Computed values

diamond cubic Si (Fd-3m), Se on Si's site, charge +1, spin 1/2, about Td symmetry, nucleus: Si with 4 Si at 2.36 Å, 5.92 Å from the atom with the most spin, mean of 24 alike
functional: DD-PBE0 on HSE06 geometries
Voronoi atomic spin population ρ: 0.001 electrons

4H-SiC, Ge–vacancy complex (GeSi–VC), 4H polytype, charge -1, spin 1/2, on the hexagonal site of C and the hexagonal site of Si, about C1 symmetry, nucleus: Si with 3 C at 1.88 to 1.91 Å, with the most spin
functional: DD-PBE0 on HSE06 geometries
Voronoi atomic spin population ρ: 0.355 electrons

monoclinic HfO2 (P21/c), N on O's site next to Si on Hf's site, charge 0, spin 1/2, on the O site with 4 Hf at a mean 2.20 Å, about C1 symmetry, nucleus: Hf with 6 O at 2.01 to 2.30 Å and 1 N at 2.38 Å, 2.38 Å from the atom with the most spin
functional: DD-PBE0 on HSE06 geometries
remark: this charge is never the stable one
Voronoi atomic spin population ρ: 0.001 electrons